| crystal | space group | theory | remark | heat of formation [eV/atom] |
|---|---|---|---|---|
| TiNb3SSe7 | P3m1 | N12 | doubtful: it includes the strain energy of another functional's geometry | -0.9 |
| Mn2HgS2Te | I-4m2 | DFT-LDA | not the ground state; doubtful: it includes the strain energy of another functional's geometry | 0.0 |
| Cd2Zn8Se3STe6 | Pm | PET-OMAD-S (machine-learned potential) | - | -0.5 |
| C14H10Sb4 | P-1 | rVV10 | - | 0.1 |
| TiSiP | P4/nmm | DFT (r2SCAN) | - | -0.7 |
| Ag2SiS3 | Cc | DFT (PBEsol) | - | -0.4 |
| HfTa3N4 | C2/m | PET-MAD-S 1.6 (machine-learned potential) | - | -1.2 |
| Mg2AgAlS4 | Ama2 | DFT (r2SCAN) | - | -1.3 |
| InAl3PBi3 | Pmm2 | PET-OMAD-S (machine-learned potential) | - | 0.0 |
| TaVSSe3 | P3m1 | DFT-LDA | doubtful: it includes the strain energy of another functional's geometry | -0.9 |
| Mg4Pd3Zn | R-3m | LAK | doubtful: it includes the strain energy of another functional's geometry | -0.5 |
| Mg2Sc2Au | I4/mmm | DFT (PBEsol) | - | -0.3 |
| Y4PdGa3 | Imm2 | OFR2 | doubtful: it includes the strain energy of another functional's geometry | -0.7 |
| Sc6Zn5Al | Cmmm | DFT (r2SCAN) | - | -0.4 |
| BaVP2 | P4/nmm | DFT (r2SCAN) | doubtful | -1.0 |
| TiTaCo3Cu | R3m | r2SCAN+rVV10 | - | 0.0 |
| Pb2TaO4 | I4/mmm | MACE-MPA-0 (machine-learned potential) | - | -1.9 |
| ZrPdGe | P63mc | OFR2 | - | -0.9 |
| Ag2SrSnSe4 | I-42m | LAK | doubtful: it includes the strain energy of another functional's geometry | -0.8 |
| CaLiP | P63/mmc | PET-OMat-S (machine-learned potential) | - | -1.0 |
| MnFe11Ag4Pd2Ni2 | I4mm | DFT (PBEsol) | - | 0.2 |
| LiGa3As2Se2 | P-4m2 | SCAN | doubtful: it includes the strain energy of another functional's geometry | -0.7 |
| K2Li2HfS4 | C2/m | DFT (r2SCAN) | - | -1.7 |
| Y2Pt2In | P4/mbm | DFT (r2SCAN) | - | -1.2 |
| Fe6GaGe2 | P-62m | DFT (r2SCAN) | doubtful: it relaxed to a cell whose proportions differ from the given one's by over 8% | 0.0 |
| Cs2PdBi2 | Cmcm | PET-OMat-S (machine-learned potential) | - | -0.4 |
| ZnTlGaSe2Te2 | C2 | hybrid DFT (HSE06) | doubtful: it includes the strain energy of another functional's geometry | -0.5 |
| LaCoBi2 | P4/nmm | DFT (PBEsol) | - | -0.5 |
| W2Ru3IrCo2 | Pmm2 | DFT (PBEsol) | - | -0.1 |
| TaIr2In | P4/mmm | PET-OMat-S (machine-learned potential) | - | -0.3 |
| CsLaTi2O6 | P4/mmm | DFT (r2SCAN) | - | -3.2 |
| TiNb2Ru4Al | R-3m | optB88-vdW | doubtful: it includes the strain energy of another functional's geometry | -0.6 |